compound	symmetry	case	functional	remark	result
Na$_{10}$CaIn$_8$TiS$_{20}$	P2	-	HSE06	-	volume 20.8 Å³/atom
KNaMoO4	Pnma	(001) surface	r2SCAN	-	surface energy 0.32 J/m2
Ni$_3$VO$_4$(AsO$_4$)	C2/m	-	a test of r²SCAN+U's magnetic order (no splitting calculated)	-	mean altermagnetic splitting in HSE06 0.000 eV
Ta$_3$Mo$_2$C$_3$	I4/mmm	spin polarisation off	r2SCAN	-	formation energy -0.56 eV/atom
SrCoMnN$_2$	P2/c	-	r2SCAN	-	density 5.65 g/cm³; energy above competing phases 143 meV/atom; cohesive energy 4.39 eV/atom; states at Fermi level 0.08 per eV per atom
BiGaO3	Pmc21	-	r2SCAN	-	formation energy -1.66 eV/atom
Mn$_2$MoO$_6$	Cm	-	r²SCAN+U	-	density 4.12 g/cm³; energy above competing phases 167 meV/atom
wurtzite-derived Mg$_2$SbN$_3$	Cmc2$_1$	-	r2SCAN	-	magnetic moment 0.00 μB/atom
La$_4$As$_3$(211) slab	I-43d	-	r2SCAN	-	surface energy 0.91 J/m2
Ge$_6$Sb	R-3m	start: HSE06	G₀W₀@HSE06 with spin-orbit coupling	-	margin of the class by G0W0 0.53 eV; inversion energy by G0W0 (negative if inverted) 0.53 eV
Ca2CrOsO6	P21/c	-	r2SCAN	-	density 6.25 g/cm³; energy above competing phases -34 meV/atom; cohesive energy 5.70 eV/atom
Cu$_2$RuO$_6$	Pbcn	-	r2SCAN	-	largest atomic moment 0.81 μB; magnetisation 0.00 T; size of the spin polarisation at Fermi level 0.00 %
LiNbFe$_2$P$_2$	Pmma	-	r2SCAN	-	energy above competing phases 50 meV/atom; states at Fermi level 0.41 per eV per atom
ZrWO$_5$	C2/m	-	r²SCAN+rVV10	-	formation energy -2.88 eV/atom
BiRu2O5	P-1	-	r²SCAN+rVV10	-	formation energy -1.20 eV/atom
ZnFeAl$_2$Te$_6$	P2	-	r²SCAN+rVV10	-	largest atomic moment 3.15 μB; magnetisation 0.00 T; size of the spin polarisation at Fermi level 8 %; lead of parallel spins over the best other order -28 meV per magnetic atom
Sc$_3$Co$_4$Pd$_2$In$_3$	I4/mmm	-	r2SCAN	-	magnetic moment 0.00 μB/atom
Na$_4$IrO$_4$	I4/m	-	r2SCAN	-	largest atomic moment 1.17 μB; magnetisation 0.00 T; lead of parallel spins over the best other order -9 meV per magnetic atom
Ba$_3$Cu$_2$Ga	C2/m	-	r2SCAN	-	density 4.44 g/cm³; cohesive energy 2.95 eV/atom
Y$_6$CrTe$_2$(10-10) slab	P-62m	-	r2SCAN	-	surface energy 0.71 J/m2
BaSrLaSc$_2$AlO$_8$	Pc	-	r2SCAN	-	bulk modulus 131 GPa
InBS3	C2/c	-	r²SCAN+rVV10	-	volume 18.3 Å³/atom
YFeBC	Pmc2$_1$	double counting: fixed, bands: r2scan, kelvin: 600	r²SCAN+DMFT at 600 K with a fixed double counting, paramagnetic	-	paramagnet's gap by DMFT 0.0 eV; paramagnet's largest lasting local moment along one axis by DMFT 0.90 μB; largest instantaneous local moment along one axis by DMFT 1.97 μB
ScTiN$_2$	R-3m	-	r²SCAN, Reuss's bound at 300 K	-	Reuss bulk modulus at 300 K by r2SCAN 243.1 GPa
Zn$_3$In$_2$O$_4$	R-3m	-	r2SCAN	-	energy above competing phases 13 meV/atom; cohesive energy 3.71 eV/atom; states at Fermi level 0.09 per eV per atom
CaZr$_5$C$_3$	P-1	-	r2SCAN	the magnetic order is undecided	largest atomic moment 0.09 μB; magnetisation 0.01 T; size of the spin polarisation at Fermi level 9 %
NbWO$_4$	P2/c	transition: Néel	HSE06 fit to orders, Monte Carlo	-	Néel temperature by the fit to orders in HSE06 279 K
Na$_2$HgSn	P4/nmm	-	r2SCAN	-	volume 25.0 Å³/atom
La$_2$MnIrN$_4$	Cmmm	-	r2SCAN	-	magnetic moment 0.00 μB/atom
FeCuAsI	P2$_1$	-	r²SCAN+rVV10	-	formation energy -0.09 eV/atom
ZrMo$_2$O$_7$	P2$_1$/c	-	r²SCAN+rVV10	the magnetic order is undecided	magnetic moment 0.20 μB/atom
YFe$_2$IrB$_2$	R-3m	-	r2SCAN	-	shear modulus 111 GPa; Young's modulus 269 GPa